First-principles data

| compound | symmetry | method | magnetic moment [μB per atom] |
|---|---|---|---|
| HfPtSn | F-43m | r2SCAN | 0.00 |
| cadmium borohydride | P-4n2, no. 118 | r2SCAN | 0.00 |
| BiCl3 | R-3 | r²SCAN+rVV10 | 0.00 |
| AsCu4K | Cmcm, no. 63 | r²SCAN+rVV10 | 0.00 |
| Th6Pd5Au3 | R3 | PBE | 0.00 |
| sodium hydrogen selenide | R3m, no. 160 | r2SCAN | 0.00 |
| CsLaHg2Cd2 | P-3m1 | r2SCAN | 0.00 |
| LuRhSn | P-62m, no. 189 | r2SCAN | 0.00 |
| AsRbTeZn2 | Pnma, no. 62 | HSE06 | 0.00 |
| KMoO3 | Pm-3m | PBEsol | 0.00 |
| Y2Ru | Pnma | r2SCAN | 0.00 |
| HfN2SeZr | P-3m1, no. 164 | r2SCAN | 0.00 |